| formula | space group | system | method | remark | result |
|---|---|---|---|---|---|
| rhombohedral lithium metatantalate | R3c | LiNbO3-type structure, in shear on (01-12) along [0-111], other stresses relaxed | r2SCAN | - | effective elastic constant of the slowest sound wave at shear strain γ = 17.5% 3.1 GPa |
| SiH₃Cl adsorbate on the (101) surface of α-cristobalite SiO₂ with a single silanol coverage of 4.9 per nm² | - | coverage 0.61 per nm², intact | RPBE-D3//r²SCAN+rVV10 | the same calculation in r2SCAN+rVV10 missed its lab check | Ead (negative values indicate attraction to the surface) -0.31 eV |